DFT results

With r2SCAN+U, we obtain for Li3FeRhO5 [P-1] a calculated band gap of 0.4 eV.
With r²SCAN, we obtain for Zn(NO3)2 [R-3] a bulk modulus of 45 GPa.
Calculations on Ti3Mn2Cu [P4/mmm] with r²SCAN yield a log moment slope with log volume of 3.26 and a hydrostatic bulk modulus of 65.3 GPa.
With r2SCAN+rVV10, we obtain for RhSe4 [P21/c] a unscreened plasma energy of free electrons of 2.22 eV, a least unscreened plasma energy over polarisations of 0.88 eV, a lowest plasmon of 20.21 eV, a sunlight absorbed by an opaque piece of 59 %, a daylight through a 10 nm film of 26 % and a width of hyperbolic range of 0.09 eV.
Calculations on Ba2CuO2Se [P4/mmm] with r²SCAN yield a states at the Fermi level of 0.14 per eV per atom.
Calculations on C14H18Cl4 [P21/c] with r2SCAN+rVV10 yield an electron mass (along a) of 1.3 m_e.
Calculations on Fr3VCl6·4H2O [Immm] with r2SCAN+U yield an electron effective mass of 22.00 m_e.
Calculations on Zr5Ga2Sn2 [Cmce] with r²SCAN yield a mean Bader basin volume (Zr) of 17.0 Å³, a mean Bader basin volume (Ga) of 23.2 Å³ and a mean Bader basin volume (Sn) of 32.3 Å³.
With r²SCAN, we obtain for Sc6As3P2Te [C2/m] an interband ε2 (0.5 eV) of 1.5, an interband ε2 (0.75 eV) of 1.7, an interband ε2 (1 eV) of 4.3, an interband ε2 (1.25 eV) of 8.5, an interband ε2 (1.5 eV) of 9.9 and an interband ε2 (2 eV) of 12.
With r2SCAN+rVV10, we obtain for C3H5N3S [P21/c] an electron density of states mass of 6.7 m_e, an effective density of conduction states at 300 K of 4.4e+20 per cm³, a distance to the next conduction band of 0.00 eV, a hole mass of 5.8 m_e, a hole density of states mass of 11 m_e and an effective density of valence states at 300 K of 9e+20 per cm³.
With r2SCAN+rVV10 shifted to the HSE06 gap, we obtain for Bi2CuScSe5 [Cmc21] a refractive index at 589 nm (along a) of 4.21, a refractive index at 589 nm (along b) of 4.31 and a refractive index at 589 nm (along c) of 4.38.
Calculations on TiV2Al [F-43m] with r²SCAN yield a unscreened plasma energy of free electrons of 3.19 eV, a lowest plasmon of 7.74 eV, a sunlight absorbed by an opaque piece of 46 %, a daylight through a 10 nm film of 24 % and a mean interband ε2 from 800 to 2500 nm of 27.